DFT results

Formula  Theory  Result
As for Si in plane 2 (site 4, with 3 Ti and 3 Si as neighbours) at a contact of amorphous Ti0.50Si0.50 on Si, sample 17  HSE06 with spin–orbit coupling  segregation energy from the bulk -0.753 eV; shift of the electron barrier -0.168 eV
H2(H3SiO)Si-OH  OrbMol (a learned potential, on PBE0 structures)  Si-O bond energy 5.619 eV; reaction energy with a CF radical -2.203 eV
the reaction of HF and CH3OH with H2FSi-OH  OrbMol (a learned potential, on PBE0 structures)  barrier -0.372 eV; reaction energy -0.387 eV
Tl hop at the -1.2%-strained Si(110)-SiO2 interface (model A, entry 29, path Si1+ → Si1+ → O, Si-Si = 2.38 Å, Si-O-Si = 143 deg)  PET-MAD (a learned potential)  formation energy relative to the atom in crystalline Si 2.33 eV; energy change in the hop -1.08 eV
a Σ13(510) grain boundary in Mo with S in hole 1 and C in hole 3  PET-MAD (a learned potential)  segregation energy per defect -1.31 eV; boundary energy 0.0274 J/m²; excess volume 0.809 Å
O_ads on Ru(0001) (O2 dose 1 L, dosing temperature 250 K)  PET-MAD (a learned potential)  adsorption energy of the last O atoms -3.40 eV; mean O adsorption energy -3.49 eV
C(on Si³⁺ site)–C(on O site)–C(on Si⁴⁺ site) pathway for carbon migration across the 158° Si–O–Si bridge at site 39 of the SiO2/Si(111) interface (model A)  PET-MAD (a learned potential)  energy change in the hop 0.000 eV; migration barrier 2.59 eV
O* on strained Pt(111) (ε = +3%)  r2SCAN (VASP, four layers)  O adsorption energy at 1/4 ML -1.49 eV; change in work function at 1/4 ML 0.14 eV; upright O vibration at 1/4 ML 419 cm⁻¹
Σ11(113) GB in Cu with substitutional S at the compressed site (3× supercell)  PET-MAD (a learned potential)  segregation energy per defect -0.0514 eV; excess volume 0.581 Å
O migration along NH–Ge–CH2 (NH and CH2 each substituting for O, Ge for Si⁴⁺) in amorphous SiO2 under -2.1% strain (model B, around site 14, Si–O–Si angles 124° and 133°)  HSE06  formation energy relative to the atom in crystalline Si 4.43 eV; energy change in the hop -2.44 eV; migration barrier 2.06 eV
B hopping along Si⁰-Si³⁺-O at a rough Si(001)/SiO2 interface (entry 19: Si-Si 2.35 Å, Si-O-Si 140°)  PET-MAD (a learned potential)  formation energy relative to the atom in crystalline Si 2.49 eV; migration barrier 2.00 eV
Ru (10-11) grain boundary with B segregated to interstitial sites 1 and 3  r2SCAN  segregation energy per defect -1.32 eV; excess volume 0.984 Å; specific resistance 0.7311 fΩ m²
Ge diffusion along the Si⁴⁺-O-Si⁴⁺ linkage in amorphous SiO2 (model E, site 31, Si-O-Si angle of 133°)  PET-MAD (a learned potential)  formation energy relative to the atom in crystalline Si 3.98 eV; migration barrier 0.199 eV
GeH2 + H3Si–SiH3 insertion reaction  OrbMol (a learned potential, on PBE0 structures)  insertion barrier 6.96 kJ/mol; reaction energy -183.18 kJ/mol; singlet-triplet gap of the attacker 78.11 kJ/mol
Mo Σ3(111) grain boundary  LDA (VASP, on a learned potential's structure)  boundary energy 2.05 J/m²
oxygen on Ir(111)  BEEF-vdW (VASP)  O adsorption energy at 1/4 ML -1.42 eV; O adsorption energy from 1/4 to 1/2 ML -1.16 eV; O adsorption energy from 1/2 to 1 ML -0.266 eV; change in work function at 1/4 ML 0.53 eV